amorphous InGaZnO4, Zn atom (bonded to 4 O; 3.66 Å from the defect) at interstitial H (charge -1; as H on metal; nearest metals Zn at 1.6 Å, Ga at 1.7 Å, Zn at 3.0 Å, Zn at 3.2 Å and Ga at 3.3 Å) by LAK on r2SCAN geometries (remark: such values missed their lab check; a learned potential made the glass; usually not the lowest form at this charge) => quadrupole coupling C_Q of ⁶⁷Zn -28.4 MHz